First-principles data

r2SCAN+rVV10 run on tetragonal scandium telluride (Sc5Te4) (space group #87), (310) facet, outermost layer Te, subsurface Sc, Te and Sc finished: vacuum work function = 3.19 eV
r2SCAN+rVV10 run on (10-1)-oriented monoclinic Y4As2TeSe surface (space group #10), outermost layer Y2AsTe, subsurface Y finished: vacuum work function = 3.18 eV
r²SCAN run on (100)-oriented tetragonal intermetallic Ca4ScZn5 surface (space group #123), outermost layer Ca4Sc, subsurface 5 Zn finished: vacuum work function = 2.99 eV
r²SCAN run on SrPd2Cu3 (space group P6/mmm), (0001) surface, ending in 3 Cu over SrPd2 finished: vacuum work function = 4.45 eV